Compound, System, Method, Remark, Harmonic vibrational wavenumber ν̃ [cm⁻¹]
a-SiO2 (4.1 OH/nm²), "band of the bend of OH bonded to Hf and Si (mixed with the Si-O stretch of OH bonded to Si; one mode per cell) at the reacting site before the step O-H* + O-Hf(OMe)3* → (O)2Hf(OMe)2* + MeOH (earlier: Hf(OMe)4 monomer binds at O-H and loses OMe as MeOH), cell area 1.5 nm²", rev-vdW-DF2, "such values missed their lab check in r2SCAN+rVV10; one small patch, and a learned potential made the glass", 916